| Compound | Method | Remark | Formation energy ΔE_f with respect to gaseous CH₄ and H₂ [eV] |
|---|---|---|---|
| CH₃CH₂CH₂C on the (10-15) surface of ruthenium | optB88-vdW//rev-vdW-DF2 | the same calculation in rev-vdW-DF2 missed its lab check | 1.97 |